Relaxed structures from a DFT study of interstitial Li at the perfect basal screw dislocation in AlN (P63mc)

They can include metastable forms and reference structures, such as a clean host or a free molecule. Learned potentials proposed many of the starting structures, and made any amorphous part.

The defect in the dipole's cell (Al288LiN288, charge +3), relaxed in r2SCAN:
577
Lattice="16.2484 -14.9327 1.5532 16.1962 14.9327 -1.5536 0 0 12.4276" pbc="T T T"
N 22.732 7.178 -0.691
Al 10.157 7.725 -0.6
Al 20.935 7.774 -0.505
N 20.937 9.665 -0.471
N 20.932 4.726 -0.411
Al 11.959 5.266 -0.38
N 11.945 7.163 -0.429
N 17.342 7.171 -0.38
Al 15.545 7.759 -0.364
N 15.541 9.654 -0.359
Al 11.959 10.233 -0.446
Al 17.334 10.252 -0.362
Al 20.883 2.862 -0.293
N 15.555 4.678 -0.284
Al 17.34 5.28 -0.309
N 17.321 12.147 -0.289
Al 15.53 12.732 -0.258
N 11.932 2.191 -0.165
N 17.33 2.182 -0.136
Al 15.532 2.783 -0.139
N 15.56 -0.308 0.12
Al 17.332 0.287 0.094
Al 22.625 0.532 0.104
N 20.982 -0.342 0.234
Al 11.955 0.289 0.156
N 3.77 2.21 0.184
Al 29.058 2.782 0.171
N 17.346 -2.797 0.302
Al 15.544 -2.206 0.269
N 10.196 -0.3 0.349
N 25.438 2.203 0.283
N 11.956 -2.793 0.354
Al 20.892 -2.274 0.365
Al 10.169 -2.186 0.497
Al 7.442 2.798 0.518
N 10.155 -5.259 0.61
Al 22.697 -4.746 0.573
N 7.44 4.708 0.589
Al 25.468 5.316 0.566
N 22.735 -2.761 0.695
Al 23.644 7.786 0.839
N 26.408 -5.307 0.94
Al 6.531 -4.66 0.913
Al 23.758 2.855 0.861
N 23.678 4.709 0.907
N 6.518 -2.765 0.952
Al 9.228 5.273 0.964
N 9.213 7.204 0.954
Al 26.367 -2.211 1.09
N 20.035 7.177 1.075
Al 12.853 7.751 1.13
N 12.845 9.65 1.122
Al 20.027 10.26 1.1
N 28.158 -2.798 1.215
Al 4.729 -2.191 1.165
N 9.177 2.2 1.235
N 12.862 4.677 1.198
Al 20.032 5.296 1.152
N 14.646 7.167 1.191
Al 18.236 7.769 1.165
N 18.236 9.66 1.181
Al 14.645 10.24 1.197
N 26.28 -0.317 1.275
Al 6.476 0.334 1.3
N 20.022 2.166 1.318
N 18.254 4.678 1.254
Al 14.652 5.271 1.253
N 14.627 12.136 1.279
Al 18.225 12.739 1.272
N 4.715 -0.293 1.372
N 31.764 -0.304 1.442
Al 28.134 0.272 1.42
N 14.636 2.184 1.432
Al 12.845 2.783 1.374
Al 18.214 2.789 1.389
Al 1.111 0.296 1.462
N 14.639 -12.749 1.669
Al 18.233 -12.141 1.698
N 12.871 -0.303 1.726
N 18.254 -0.318 1.685
Al 14.646 0.286 1.653
Al 20 0.3 1.696
N 28.138 2.173 1.714
N 18.246 -10.24 1.842
Al 14.654 -9.66 1.848
N 14.652 -2.795 1.838
Al 4.679 2.811 1.78
N 12.859 -10.256 1.906
Al 20.034 -9.651 1.932
N 14.643 -7.765 1.914
Al 18.229 -7.18 1.934
N 18.239 -5.278 1.928
Al 14.642 -4.69 1.916
Al 12.857 -2.198 1.881
Al 18.229 -2.219 1.853
Li 22.259 -1.003 1.915
Al 9.217 0.279 1.895
N 6.436 2.192 1.938
Al 26.408 2.843 1.851
N 20.032 -7.751 2.021
Al 12.853 -7.163 1.978
N 12.852 -5.274 1.993
Al 20.02 -4.71 2.017
N 20.047 -2.793 1.971
N 9.241 -7.738 2.149
N 9.232 -2.768 2.094
N 23.444 0.607 2.101
N 26.376 4.705 2.078
Al 6.503 5.277 2.131
Al 23.675 -7.166 2.246
N 23.68 -5.11 2.24
Al 9.243 -4.664 2.181
Al 23.723 -3.055 2.27
N 7.449 -5.255 2.442
N 22.73 7.175 2.418
Al 25.613 -4.793 2.524
Al 7.45 -2.177 2.494
Al 22.744 5.298 2.471
Al 10.16 7.717 2.546
N 25.505 -2.871 2.616
N 22.811 2.058 2.6
N 10.162 4.693 2.559
Al 20.938 7.783 2.604
N 20.939 9.669 2.636
N 3.82 -2.78 2.719
N 7.497 -0.282 2.708
N 20.979 4.637 2.694
Al 11.96 5.264 2.727
N 11.95 7.159 2.678
N 17.341 7.166 2.725
Al 15.545 7.758 2.744
N 15.543 9.652 2.748
Al 11.968 10.227 2.685
Al 17.336 10.25 2.745
Al 29.088 -2.212 2.794
Al 25.456 0.42 2.841
Al 10.155 2.797 2.776
Al 20.894 2.761 2.821
N 15.555 4.675 2.821
Al 17.34 5.276 2.799
N 17.324 12.144 2.818
Al 15.533 12.73 2.848
N 29.068 -0.314 2.942
N 11.931 2.191 2.942
N 2.018 -0.295 2.989
Al 3.801 0.313 2.974
Al 30.863 0.285 3.01
N 17.33 2.176 2.966
Al 15.532 2.78 2.967
N 17.333 -12.739 3.227
Al 15.547 -12.151 3.238
N 15.556 -0.311 3.226
Al 17.328 0.283 3.205
N 21.013 -0.351 3.342
Al 11.954 0.288 3.263
N 3.769 2.207 3.289
Al 29.063 2.786 3.283
N 15.549 -10.253 3.388
Al 17.341 -9.66 3.403
N 17.341 -2.803 3.409
Al 15.541 -2.208 3.377
N 25.465 2.245 3.433
N 20.955 -10.212 3.487
Al 11.977 -9.636 3.485
N 11.948 -7.75 3.54
N 17.337 -7.762 3.479
Al 15.539 -7.177 3.469
N 15.541 -5.282 3.471
Al 17.328 -4.702 3.475
N 11.955 -2.795 3.461
N 10.195 -0.301 3.455
Al 20.927 -7.203 3.598
N 20.926 -5.296 3.591
Al 11.95 -4.684 3.554
Al 20.915 -2.289 3.577
Al 10.169 -2.186 3.604
Al 7.44 2.793 3.622
Al 10.156 -7.151 3.691
N 10.154 -5.262 3.72
N 7.437 4.699 3.692
Al 25.468 5.293 3.682
N 22.753 -7.72 3.771
N 22.719 -2.852 3.789
Al 22.693 -4.797 3.873
Al 22.653 0.419 3.897
Al 6.533 -4.658 4.021
N 23.658 4.675 4.007
Al 23.643 7.781 3.951
N 26.424 -5.32 4.1
N 6.519 -2.764 4.059
Al 23.786 2.837 4.071
Al 9.232 5.252 4.077
N 9.224 7.154 4.072
Al 26.411 -2.203 4.201
N 20.039 7.157 4.166
Al 12.856 7.746 4.241
N 12.857 9.642 4.237
Al 20.028 10.26 4.208
N 28.184 -2.808 4.325
Al 4.728 -2.191 4.273
N 26.399 -0.302 4.331
N 9.178 2.199 4.341
N 12.861 4.677 4.306
Al 20.038 5.27 4.252
N 14.648 7.163 4.299
Al 18.239 7.761 4.269
N 18.239 9.654 4.287
Al 14.65 10.237 4.307
Al 6.476 0.33 4.409
N 20.015 2.14 4.416
N 18.254 4.669 4.354
Al 14.652 5.268 4.36
N 14.636 12.133 4.388
Al 18.225 12.738 4.38
N 4.714 -0.295 4.479
N 31.768 -0.305 4.545
Al 28.189 0.28 4.519
N 14.636 2.183 4.537
Al 12.845 2.783 4.482
Al 18.216 2.779 4.492
Al 1.113 0.295 4.568
N 14.642 -12.749 4.775
Al 18.233 -12.143 4.805
N 12.871 -0.305 4.832
N 18.242 -0.33 4.785
Al 14.646 0.285 4.761
Al 19.997 0.256 4.823
N 28.161 2.177 4.829
N 18.244 -10.242 4.949
N 14.65 -2.797 4.945
Al 4.678 2.802 4.888
N 12.859 -10.254 5.014
Al 14.656 -9.66 4.957
Al 20.034 -9.657 5.045
N 14.643 -7.766 5.022
Al 18.23 -7.187 5.046
N 18.229 -5.288 5.039
Al 14.642 -4.692 5.025
Al 12.856 -2.2 4.988
Al 18.218 -2.229 4.965
Al 9.217 0.277 5.001
N 6.436 2.186 5.045
Al 26.419 2.81 5.005
N 20.033 -7.759 5.138
Al 12.853 -7.165 5.089
N 12.852 -5.277 5.102
Al 20.01 -4.728 5.142
N 20.015 -2.824 5.098
N 9.231 -2.77 5.202
N 23.757 -0.392 5.196
N 26.37 4.683 5.2
Al 6.5 5.253 5.245
N 9.236 -7.757 5.259
Al 9.242 -4.666 5.289
Al 23.703 -2.278 5.344
Al 23.684 -7.21 5.38
N 23.693 -5.301 5.369
N 7.449 -5.26 5.549
N 22.73 7.162 5.523
Al 25.499 -4.72 5.622
Al 7.45 -2.178 5.602
N 22.67 2.05 5.645
Al 22.724 5.279 5.588
Al 10.149 7.736 5.641
N 25.479 -2.818 5.701
N 10.165 4.679 5.671
Al 20.936 7.769 5.706
N 20.938 9.66 5.74
N 3.82 -2.781 5.827
N 7.498 -0.285 5.817
N 20.946 4.66 5.8
Al 11.956 5.267 5.834
N 11.943 7.164 5.786
N 17.343 7.164 5.829
Al 11.953 10.22 5.784
Al 29.099 -2.215 5.907
Al 25.483 0.251 5.922
Al 10.157 2.791 5.886
Al 20.908 2.772 5.928
N 15.554 4.674 5.926
Al 17.341 5.273 5.903
Al 15.547 7.755 5.851
N 15.545 9.649 5.857
Al 17.337 10.247 5.852
N 17.326 12.142 5.926
N 11.934 2.187 6.049
Al 15.536 12.728 5.958
N 2.018 -0.297 6.097
N 29.089 -0.318 6.053
Al 3.801 0.309 6.083
Al 30.876 0.284 6.12
N 17.331 2.175 6.07
Al 15.534 2.779 6.072
N 17.335 -12.74 6.335
Al 15.549 -12.152 6.347
N 15.555 -0.31 6.333
Al 17.33 0.281 6.313
N 20.962 -0.345 6.419
Al 11.955 0.286 6.37
N 3.769 2.201 6.399
Al 29.071 2.785 6.396
N 15.55 -10.255 6.495
Al 17.341 -9.662 6.512
N 17.333 -2.804 6.521
Al 15.538 -2.208 6.486
N 25.396 2.16 6.506
N 20.95 -10.229 6.595
Al 11.97 -9.646 6.597
N 11.943 -7.757 6.647
N 17.336 -7.765 6.59
Al 15.54 -7.178 6.578
N 15.54 -5.283 6.58
Al 17.326 -4.702 6.586
N 11.954 -2.798 6.569
Al 20.946 -2.252 6.641
N 10.196 -0.303 6.561
Al 22.736 0.208 6.631
Al 20.95 -7.195 6.708
N 20.961 -5.288 6.69
Al 11.948 -4.687 6.662
Al 10.169 -2.187 6.71
Al 7.444 2.785 6.733
Al 10.151 -7.16 6.801
N 10.152 -5.269 6.827
N 7.442 4.684 6.804
Al 25.445 5.279 6.794
N 22.748 -7.774 6.892
Al 22.755 -4.718 6.895
N 22.744 -2.812 6.872
Al 6.531 -4.661 7.128
Al 23.664 2.76 7.12
N 23.648 4.641 7.109
Al 23.64 7.778 7.055
N 26.4 -5.296 7.181
N 6.518 -2.767 7.166
Al 9.231 5.256 7.179
N 9.219 7.16 7.173
Al 26.413 -2.228 7.306
N 20.033 7.167 7.274
Al 12.853 7.747 7.346
N 12.85 9.641 7.341
Al 20.028 10.256 7.314
N 28.191 -2.818 7.431
Al 4.728 -2.193 7.382
N 12.86 4.678 7.412
Al 20.026 5.279 7.357
N 14.646 7.163 7.405
Al 18.237 7.763 7.375
N 18.237 9.656 7.395
Al 14.645 10.237 7.412
N 26.428 -0.334 7.451
Al 6.476 0.328 7.519
N 9.18 2.19 7.45
N 20.009 2.169 7.531
N 18.243 4.676 7.462
Al 14.651 5.268 7.466
N 14.633 12.133 7.496
Al 18.225 12.737 7.488
N 4.714 -0.297 7.589
Al 28.193 0.275 7.624
N 14.636 2.184 7.644
Al 12.845 2.783 7.588
Al 18.217 2.784 7.599
N 31.774 -0.306 7.657
Al 1.116 0.295 7.678
N 14.65 -12.75 7.886
Al 18.235 -12.144 7.913
N 12.871 -0.306 7.94
N 18.25 -0.318 7.89
Al 14.646 0.286 7.867
Al 20.018 0.287 7.906
N 28.138 2.177 7.925
Al 4.678 2.803 7.995
N 12.862 -10.256 8.123
N 18.246 -10.243 8.057
Al 14.656 -9.66 8.065
Al 20.037 -9.655 8.148
N 14.641 -7.766 8.129
Al 18.237 -7.182 8.15
N 18.244 -5.282 8.142
Al 14.639 -4.692 8.131
N 14.646 -2.797 8.053
Al 12.854 -2.2 8.095
Al 18.236 -2.219 8.061
Al 9.218 0.275 8.107
Al 26.371 2.792 8.084
N 20.037 -7.757 8.241
Al 12.85 -7.169 8.195
N 12.85 -5.279 8.209
Al 20.035 -4.711 8.226
N 20.034 -2.809 8.182
N 23.74 -0.353 8.235
N 6.436 2.184 8.156
N 9.232 -2.77 8.308
N 26.362 4.672 8.3
Al 6.502 5.257 8.345
N 9.231 -7.765 8.367
Al 9.241 -4.666 8.395
Al 23.691 -2.248 8.441
Al 23.675 -7.196 8.47
N 23.683 -5.284 8.454
N 22.731 7.165 8.626
N 7.448 -5.262 8.654
Al 25.486 -4.713 8.715
Al 7.45 -2.18 8.709
Al 22.726 5.276 8.686
Al 10.146 7.74 8.737
N 25.467 -2.809 8.813
N 22.657 2.138 8.826
N 10.164 4.679 8.776
Al 20.936 7.772 8.811
N 20.939 9.663 8.847
N 3.82 -2.784 8.934
N 7.499 -0.287 8.924
N 20.937 4.688 8.911
Al 11.955 5.268 8.94
N 11.94 7.166 8.893
N 17.34 7.168 8.938
Al 11.947 10.223 8.884
Al 29.094 -2.216 9.012
Al 25.468 0.253 9.003
Al 10.158 2.79 8.992
Al 20.901 2.801 9.04
N 15.551 4.676 9.034
Al 17.336 5.277 9.009
Al 15.545 7.758 8.957
N 15.543 9.652 8.963
Al 17.334 10.251 8.958
N 17.321 12.146 9.033
Al 15.529 12.731 9.065
N 2.018 -0.297 9.207
N 29.089 -0.317 9.164
Al 3.801 0.311 9.192
Al 30.873 0.286 9.228
N 11.934 2.188 9.156
N 17.327 2.18 9.18
Al 15.532 2.781 9.18
N 17.338 -12.74 9.443
N 15.558 -0.308 9.44
Al 17.334 0.286 9.412
Al 15.553 -12.15 9.455
N 20.949 -0.322 9.523
Al 11.956 0.287 9.477
N 3.77 2.205 9.508
Al 29.06 2.787 9.491
N 15.552 -10.253 9.602
Al 17.343 -9.66 9.617
N 17.336 -2.799 9.618
Al 15.54 -2.206 9.588
Al 22.697 0.315 9.58
N 25.399 2.164 9.622
N 20.952 -10.228 9.7
Al 11.961 -9.651 9.7
N 17.337 -7.763 9.692
Al 15.541 -7.177 9.682
N 15.543 -5.281 9.684
Al 17.329 -4.698 9.681
N 11.955 -2.796 9.676
Al 20.948 -2.226 9.721
N 10.196 -0.301 9.669
N 11.94 -7.76 9.753
Al 20.951 -7.188 9.807
N 20.962 -5.282 9.793
Al 11.948 -4.685 9.768
Al 10.169 -2.186 9.818
Al 7.443 2.793 9.842
Al 10.151 -7.156 9.903
N 10.152 -5.265 9.931
N 7.438 4.697 9.914
Al 25.453 5.299 9.893
N 22.748 -7.77 9.993
Al 22.753 -4.698 9.967
N 22.742 -2.787 9.99
Al 6.532 -4.661 10.234
Al 23.678 2.825 10.212
N 23.663 4.694 10.221
Al 23.642 7.779 10.158
N 26.392 -5.29 10.282
N 6.519 -2.767 10.273
Al 9.231 5.257 10.282
N 9.217 7.162 10.273
Al 26.401 -2.223 10.409
N 20.03 7.185 10.383
N 12.851 9.646 10.442
Al 20.027 10.256 10.421
N 28.179 -2.815 10.538
Al 4.729 -2.193 10.488
N 12.86 4.678 10.519
Al 20.019 5.304 10.459
N 14.647 7.165 10.512
Al 12.854 7.749 10.45
Al 18.233 7.771 10.482
N 18.234 9.662 10.502
Al 14.645 10.241 10.516
N 26.412 -0.33 10.557
Al 6.476 0.331 10.623
N 9.18 2.199 10.559
N 18.241 4.683 10.57
Al 14.651 5.27 10.574
N 14.621 12.139 10.603
Al 18.225 12.739 10.594
N 4.716 -0.296 10.695
Al 28.18 0.28 10.723
N 20.001 2.182 10.653
Al 12.845 2.783 10.695
Al 18.21 2.791 10.706
N 31.762 -0.304 10.77
Al 1.11 0.295 10.786
N 14.637 2.186 10.753
N 14.644 -12.747 10.988
Al 18.235 -12.142 11.021
N 12.873 -0.303 11.047
N 18.25 -0.316 11.002
Al 14.648 0.287 10.974
Al 20.007 0.299 11.002
N 28.143 2.181 11.027
Al 4.681 2.811 11.101
N 12.86 -10.253 11.225
N 18.248 -10.24 11.164
Al 14.655 -9.659 11.169
N 14.643 -7.764 11.234
N 18.234 -5.283 11.244
Al 14.642 -4.691 11.236
N 14.652 -2.795 11.159
Al 12.857 -2.199 11.202
Al 18.222 -2.216 11.159
Al 9.218 0.279 11.216
Al 26.389 2.816 11.167
Al 20.037 -9.65 11.251
N 20.036 -7.75 11.343
Al 12.851 -7.167 11.299
Al 18.231 -7.182 11.253
N 12.852 -5.277 11.314
Al 20.015 -4.717 11.306
N 20.021 -2.813 11.259
N 23.722 -0.289 11.35
N 6.436 2.189 11.263
N 9.232 -2.768 11.415
N 26.371 4.693 11.399
N 9.238 -7.749 11.471
N 23.678 -5.281 11.541
Al 9.241 -4.665 11.5
Al 23.679 -2.185 11.547
Al 6.504 5.277 11.455
Al 23.677 -7.198 11.557
N 7.449 -5.26 11.761
Al 25.482 -4.706 11.81
Al 7.45 -2.178 11.815
Al 22.731 5.294 11.792
N 25.441 -2.8 11.925
N 22.654 2.276 11.924
N 10.161 4.694 11.887
N 3.819 -2.783 12.04
N 7.499 -0.284 12.03
Al 29.08 -2.21 12.117
Al 25.45 0.298 12.083
Al 10.156 2.798 12.101
N 2.019 -0.295 12.312
N 29.05 -0.311 12.282
Al 3.801 0.315 12.296
Al 30.854 0.285 12.34
N 17.333 -12.739 12.549
Al 15.546 -12.151 12.56
N 15.55 -10.253 12.708
Al 17.341 -9.659 12.723
N 20.956 -10.213 12.808
Al 11.969 -9.644 12.804
N 17.337 -7.761 12.8
Al 15.54 -7.175 12.788
N 15.544 -5.279 12.792
Al 17.331 -4.697 12.791
N 11.946 -7.754 12.861
Al 20.933 -7.19 12.912
N 20.928 -5.272 12.894
Al 11.951 -4.682 12.873
Al 10.156 -7.148 13.007
N 22.751 -7.722 13.106
